Simulation summary

| Crystal | Space group | System | Method | Remark | Result |
|---|---|---|---|---|---|
| dissociation H2O2 ⇌ HO2⁻ + H⁺ in water | - | ligand, in any protonation state: peroxide | ωB97M-V/SMD//B3LYP-D4 with 12 explicit outer waters | the method's mean absolute error on like measurements is 1.1 log units | acid dissociation constant (pKa) at 25 °C 9.7; ΔG°_rxn(25 °C) 55.3 kJ mol⁻¹ |
| bare monoclinic WO3(001) | - | ordered monolayer of the amine C4H11N (R-NH2 → RNH2*, R = butyl), 1.84 molecules per nm², 1 per cell | r2SCAN+rVV10 on rev-vdW-DF2 geometries | not checked against measurements | average reaction energy per adsorbate (uncoated surface and gas as reference, negative = favourable) -1.92 eV |
| 2×1-reconstructed Ge(001), otherwise H-terminated | - | reaction SiH2(g) → SiH2* (addition to dangling bonds; the Si atom bridges the two sites) at the two atoms of one dimer (bare Ge and bare Ge), 2.56 nm² cell | r2SCAN+rVV10 | - | product Si–Ge distance for the shorter of the two bonds formed in the reaction 2.36 Å; longer of the two new Si-Ge bond distances in the product 2.36 Å |
| Mo2CoB2 | Immm | - | RPBE | not checked against measurements | electron-phonon coupling constant λ 0.310; a-axis transport EPC constant 0.331; transport electron-phonon coupling constant λtr along b 0.354; transport electron-phonon coupling constant λtr along c 0.342; ω_log 30.1 meV |
| Nb at the bcc Mo Σ3(110) twist grain boundary | - | substituting on the most compressed Mo site, one solute atom per 0.84 nm² | r²SCAN | this method missed its lab check | ΔE_seg (bulk Mo substitutional reference, negative = exothermic segregation) 0.08 eV |
| amorphous In2O3 | - | O atom (bonded to 4 In; 3.52 Å from the defect) at an O vacancy (charge +2; the missing O was bonded to 4 In; nearest metals In at 2.1 Å, In at 2.2 Å, In at 2.3 Å, In at 2.7 Å and In at 3.5 Å) | LAK on r2SCAN geometries | such values missed their lab check; a learned potential made the glass; the structure isn't a minimum in HSE06; includes a lasting rearrangement of the glass; the sign means little, as η is near 1 | ¹⁷O quadrupolar coupling constant C_Q -2.88 MHz |
| O replacing N in the TiN(001) / a-HfO2 / TiN(001) stack with 5.2 O atoms per nm² in excess | - | 4.3 Å inside the electrode from interface 1, at a site bonded to 6 Ti, 8.6×10¹³ per cm² | PBEsol | one site in one model | net Bader charge of the O atom -1.41 e |
| N diffusion toward the bulk at the W(110) surface | - | 1.8 N atoms/nm², from its most stable site up to 2.15 Å deep to that 2.15 to 4.3 Å deep | RPBE on rescaled rev-vdW-DF2 geometries | - | Ea (overall, without ZPE) 1.64 eV |
| loss of one F atom from adsorbed Al(C2H5)F to the Al/Ir-terminated IrAl(110) surface, leaving Al(C2H5)* and F* | - | - | RPBE//rev-vdW-DF2 | this method puts whole depositions too far uphill | ΔE_rxn (species adsorbed separately) 0.69 eV |
| c-Si | - | Nb at an interstitial site, charge 0, spin 1/2, about C3v symmetry, nucleus: Si with 4 Si at 2.36 Å, 5.93 Å from the atom with the most spin, mean of 3 alike | DD-PBE0 on HSE06 geometries | sensitive to the k-mesh | Voronoi spin population of the atom 0.007 electrons |
| H-covered Ir(111) at a coverage of 23.6 H atoms/nm², starting from the clean surface | - | removal of one surface atom as IrH(g), 0.76 nm² cell | rev-vdW-DF2//r2SCAN+rVV10 | not checked against measurements; an upper bound | removal energy at the easiest site found, with any ligands taken from the surface 6.50 eV |
| pristine Cu(111) | - | C atom (in C4H13AlN; bonded to 3 H and C) of reacted AlH3(NEtMe2) (split into C4H13AlN (on Cu) and H (on Cu)), coverage 1.14 per nm² | RPBE ΔSCF on r2SCAN+rVV10 geometries | its lab check passed, but had no case like this; other products may be lower; the hole is probably overscreened in this small cell | EB(C 1s) (EF = 0, calibrated to one experimental line) 285.45 eV |
| P21/c Hf0.5Zr0.5O2 with N substituting on 3.12% of anion sites, charge-balanced by O vacancies at 1.56% site concentration | - | stress-free, one quasi-random Hf16Zr16O61N2 cell | r2SCAN+rVV10 | - | density 7.937 g/cc; effective polar phonon wavenumber 350 cm^-1 |
| melt-quenched amorphous InGaZnO4 (quench rate 270 K/ps) | - | In atom (bonded to 5 O; 3.76 Å from the defect) at interstitial H (charge -1; as H on metal; nearest metals Ga at 1.6 Å, Ga at 2.2 Å, In at 2.2 Å, Ga at 2.8 Å and Zn at 3.0 Å) | r²SCAN | not checked against measurements; a learned potential made the glass; usually not the lowest form at this charge; without the cell's charged background, about 0.2 eV higher per unit of positive charge; with the core hole its sign may differ | initial-state In 1s binding energy relative to the average for indium in the defect-free film -0.15 eV; change in the atom's initial-state In 1s binding energy on introducing the defect -0.07 eV |
| non-crystalline SiO2 with 4.1 surface OH groups per square nanometer | - | reaction O-H* + MoCl5 → O-MoCl4* + HCl at a full inhibitor layer of (3-aminopropyl)triethoxysilane (bound by APTES + H* → SiC7H18NO2* + C2H6O; 1.4 per nm²), 1.45 nm² cell | r2SCAN+rVV10 | an unconfirmed saddle; one patch of a glass that a learned potential made; the slab has a lower form | reacting H-Cl distance at the transition state 1.70 Å; reacting Mo-O distance at the transition state 1.96 Å; shortest of 3 reacting O–H distances in the TS geometry 1.00 Å; TS O–H distance (reacting, longest of 3) 1.67 Å; reacting Mo-Cl distance at the transition state 2.56 Å |
| PH on Co(0001) | - | - | rev-vdW-DF2 | - | nearest surface Co distance from adsorbate P 2.15 Å; intramolecular P–H bond length of the adsorbed species 1.43 Å |